Rhenium on the silicon site (site 1 of 2) in 4H-carborundum (1-in-16 replacement) was studied in DFT-LDA (remark: doubtful), where its total magnetization of the cell equals 0.001 μB and its maximum local spin moment equals 0.000 μB.

Within r2SCAN+rVV10, neutral antisite calcium on the scandium sublattice (site 1 of 2) in CaMoO6Sc2 (No. 146) (40-atom simulation cell) is found to have a total magnetization of the cell of 7 μB and a maximum local spin moment of 1.169 μB.

A neutral In vacancy (site 1 of 2) in In2Al2BAs5 (R3m) (40-atom cell) was studied in AM05 (remark: doubtful: the moment doesn't fit the electron count, so bands are partly filled on this k-mesh), where its total magnetization of the cell equals 0.628 μB and its maximum local spin moment equals 0.109 μB.

Titanium on the scandium site (5-fold site) in AlO6Sc3 (No. 12) (1-in-12 replacement) was studied in optPBE-vdW, where its total magnetization of the cell equals 1 μB and its maximum local spin moment equals 0.836 μB.

Within DFT (r2SCAN), chromium on the indium site in chalcopyrite copper indium ditelluride (1-in-8 replacement) is found to have a total magnetization of the cell of 3.082 μB and a maximum local spin moment of 3.727 μB.

Germanium on the carbon site in C2CrO6Rb (No. 148) (1-in-8 replacement) was studied in mTASK, where its total magnetization of the cell equals 12 μB and its maximum local spin moment equals 3.170 μB.

Within PBEsol+D3(BJ), nitrogen on the oxygen site (site 4 of 5) in LiC2H3O5 (No. 1) (1-in-20 replacement) is found to have a total magnetization of the cell of 1 μB and a maximum local spin moment of 0.334 μB.

A neutral arsenic vacancy in AsB3P2 (No. 156) (24-atom simulation cell) was studied in DFT (PBEsol) (remark: doubtful: the moment doesn't fit the electron count, so bands are partly filled on this k-mesh), where its total magnetization of the cell equals 0.625 μB and its maximum local spin moment equals 0.065 μB.